Simulation summary

YNbSi (I4/mmm, #139), (100) face, 7.9-Å-thick slab; r²SCAN; average nearest-neighbor distance: 2.747 Å; distance between the top and bottom atomic planes of the slab: 6.027 Å; separation of the closest pair of atoms: 2.637 Å
Sr₃Rh₄Zn₂ (C2/m, #12), (001) face, 8.3-Å-thick slab; r²SCAN; average nearest-neighbor distance: 2.684 Å; distance between the top and bottom atomic planes of the slab: 6.559 Å; separation of the closest pair of atoms: 2.473 Å
Y₂GaSnGe (P2₁/m, #11), neutral missing Y atom (VY), simulation box of 30 atoms; r²SCAN; electronic DOS in a window of about ±0.4 eV centered on the Fermi energy: 0.520 states/eV per atom
CdO (cadmium monoxide), (101)-oriented film, thickness of about 10 Å, with substitution of the outermost Cd by Zn; PBEsol; average nearest-neighbor distance: 2.021 Å; z_max − z_min of the atomic positions: 8.232 Å; shortest interatomic distance between a substituted site and the remainder of the film: 1.821 Å
PtAu₄Ag (Cmc2₁, #36), (010) face, 7.4-Å-thick slab; r²SCAN (remark: doubtful: the cells may differ in a second way, such as a distortion that only some of them made, so their differences needn't come from the stated change); γ_surf: 1.0 J/m²
Co₃Ni (Pm-3m, #221), (111) face, 8.0-Å-thick slab; MEAM (force field); γ_surf: 1.8 J/m²
Ti5Sb (Cmmm), (010) surface, 13.0 Å film; SCAN+rVV10 (remark: doubtful: it includes the strain energy of another functional's geometry); γ_surf: 2.4 J/m²
Ti₅MoRu₄ (P4/mmm, #123), (110) face, 8.6-Å-thick slab; PBEsol; electronic DOS in a window of about ±0.2 eV centered on the Fermi energy: 0.921 states/eV per atom
zircon-type praseodymium chromate(V), (100) face, 7.2-Å-thick slab; PBEsol; γ_surf: 0.5 J/m²
Pd₂Ni (I4/mmm, #139); MEAM (force field); volume per atom: 14 Å³ per atom
Nb4WSe10 (Cm), neutral Nb vacancy (site 4 of 4), 45-atom cell, from the pure elements; r2SCAN+rVV10; energy of formation: 5.0 eV
Ga₈P₃As₅ (Cm, #8), neutral missing P atom (VP) (site 1 of 3), vs. pure elements, 32 atoms/cell; r²SCAN; energy of formation: 3.5 eV